Simulation summary

Formula  Space group  Case  Theory  Volume per atom [Å^3/atom]
Pd₃Ag₃Sn₂  P4mm  under 10 GPa  PET-OMAD-S (machine-learned potential)  15.9
Si₅Ge₃  P4̄3m  under 1.5 GPa  PBE+D2  20.3
V₄CN₃  Pm3̄m  -  RPBE  8.9
NiCu₄Al₅  C2/m  -  PET-OMat-S (machine-learned potential)  13.7